Formula, Symmetry, Theory, Reflectance (450 nm) [%], Reflectance (550 nm) [%], Reflectance (633 nm) [%], Reflectance (650 nm) [%]
ThLa2K3S6, "C2/m, No. 12", r2SCAN+rVV10, 15, 11, 15, 15
AuLa4, "I4/m, No. 87", r2SCAN, 64, 66, 67, 67
SrPtSnGe2, I4mm, r2SCAN, 49, 50, 52, 53
Pd12AuB4, Im-3, r2SCAN, 46, 57, 58, 57